DFT results

Q: What does optB88-vdW//rev-vdW-DF2 give for the cyclic adsorbate cyclo[C(C)CHCHC(CC)CHCH] on a Ru(0001) slab (remark: the same calculation in rev-vdW-DF2 missed its lab check)?
A: The formation energy (against CH4(g) and H2(g)) is 9.28 eV.

Q: What does optB88-vdW//rev-vdW-DF2 give for NH adsorbed on Rh(111) already carrying 4.0 C adatoms per square nanometre (slab area 1.01 × 10⁻¹⁴ cm² per cell) (remark: the same calculation in rev-vdW-DF2 missed its lab check on clean surfaces; the layer rearranges into a higher form than its reference, and a lower one may exist)?
A: The formation energy (against NH3(g) and H2(g)) is 0.08 eV and the change in adsorption energy from the clean surface (positive if weaker) is 0.32 eV.

Task: estimate the rev-vdW-DF2 result for Mo(cyclo[C(CHCH₃)CHCHCHCHCH])* on Mo(321) (remark: this method missed its lab check).
Answer: formation energy (against Mo(s), CH4(g) and H2(g)) 5.42 eV

Q: What does HSE06 (relaxed in HSE06) give for oxygen interstitial (O_i) in a-In-Ga-Zn-O with In:Ga:Zn = 4:1:1 (at a site where it rests at charge 0 as a peroxide ion, with O bonded to In at 2.12 Å, Ga at 2.18 Å, and O bonded to Zn at 1.97 Å, In at 2.12 Å, Fermi level at the conduction band minimum, against ½O2) (remark: a learned potential made the glass; not checked against measurements, and a related check on crystals missed; one site in one model; includes a lasting rearrangement of the glass; the glass itself moved as HSE06 relaxed it)?
A: The formation energy (charge 0) is 1.12 eV and the formation energy (charge -2) is -1.26 eV.

Task: estimate the DD-PBE0 result for the N_O defect in amorphous InGaZnO₄ with a low mass density of 4.75 g cm⁻³ (oxygen position formerly bound to gallium (1.84 Å) and indium (2.04, 2.11 Å), electron chemical potential at the CBM, atomic references ½N₂ and ½O₂) (remark: a learned potential made the glass; not checked against measurements, and a related check on crystals missed; a single hole may be bound too weakly; one site in one model).
Answer: formation energy (charge 0) 4.76 eV

Q: What does r²SCAN+rVV10//rev-vdW-DF2 give for CHCC adsorbed on Si-terminated tetragonal MoSi2(112) (remark: the same calculation in rev-vdW-DF2 missed its lab check)?
A: The formation energy (against CH4(g) and H2(g)) is 4.44 eV.

Task: estimate the optB88-vdW//rev-vdW-DF2 result for SiH2CH2CHCH2 adsorbed on Si-terminated NiSi2(111) (remark: the same calculation in rev-vdW-DF2 missed its lab check).
Answer: formation energy (against CH4(g), SiH4(g) and H2(g)) 1.55 eV

Q: What does HISS give for oxygen interstitial defect in a-In-Ga-O, In/Ga = 1/1 (site forming a peroxide in charge state 0, one O bonded to Ga (1.91 Å) and In (2.34 Å), the other to two In (2.13 and 2.28 Å), Fermi level at the CBM, relative to ½O₂) (remark: a learned potential made the glass; not checked against measurements, and a related check on crystals missed; one site in one model; includes a lasting rearrangement of the glass)?
A: The formation energy (charge 0) is 1.05 eV and the formation energy (charge -2) is -2.30 eV.